DFT results

According to r2SCAN, interstitial Br (Br_{i}) diffusion in TiAlN2 [I41/amd, #141] (ground state Br on a N site with the N kicked out, highest saddle point for in-plane migration in (001), Br coordinated by 2 Al, 4 N and 3 Ti, host N displaced from lattice sites) has a Br LVM energy (lowest of 3 modes, fixed host) of 27 meV, an energy quantum of the second-highest of the three localised bromine vibrations with the host held fixed of 38 meV and a ħω_max of the three Br modes (fixed host) of 40 meV. At the r2SCAN level, interstitial Br (Br_{i}) diffusion in dititanium nitride [P42/mnm, #136] (highest-energy transition state of 3D migration, Br with 6 Ti and 3 N neighbors, host N off-site) shows a Br LVM energy (lowest of 3 modes, fixed host) of 19 meV, an energy quantum of the second-highest of the three localised bromine vibrations with the host held fixed of 29 meV and a ħω_max of the three Br modes (fixed host) of 38 meV.